Compound  System  Functional  Remark  Smallest bonded Ru–Ru distance [Å]  Longest Ru–Ru bond [Å]  Distance from surface Ru to the bonded Hf atom of the adsorbate [Å]
Ru(0001), with a quarter layer of O in hcp hollows (2×2)  surface Ru atom (bonded to 9 Ru, and to Hf of the adsorbate; 1.2 Å below the adsorbate-free surface's top heavy atom) beside the adsorbed product of the step HfCl4 → HfCl3* + Cl*, coverage 0.99 per nm²  r2SCAN+rVV10  the product may have lower forms  2.53  2.79  2.74